Simulation summary

Compound	Symmetry	Case	Method	Remark	Result
HgIn	R-3m, rhombohedral	Zn dopant on an In site, +2.4% (0001) epitaxial strain, dopant fraction 1/16	PBEsol	-	density of states within about 0.4 eV of the Fermi level 0.419 states/eV per atom
PbCdTe2	R-3m, rhombohedral	-	r²SCAN+SOC	doubtful	density of states within about 0.4 eV of the Fermi level 0.102 states/eV per atom
Zr3C2N	P-31m, trigonal	-	PBE+rVV10L	-	density of states within about 0.4 eV of the Fermi level 0.333 states/eV per atom
SnGe	P63mc	-	LDA	-	density of states within about 0.4 eV of the Fermi level 0.072 states/eV per atom
TiWAl4	I-4m2	-	LAK	-	density of states within about 0.4 eV of the Fermi level 0.527 states/eV per atom
AlB2-type yttrium diboride	-	C dopant on a B site, x_C = 12.5%	PW91	-	density of states within about 0.4 eV of the Fermi level 0.285 states/eV per atom
Ni	Fm-3m	neutral O interstitial, 27-atom cell	PBE	-	density of states within about 0.4 eV of the Fermi level 1.507 states/eV per atom; spin polarisation near the Fermi level -68.59 %; largest spin moment on one atom 0.694 μB
BiTaS4	Cm	-	optB88-vdW	doubtful	density of states within about 0.4 eV of the Fermi level 0.212 states/eV per atom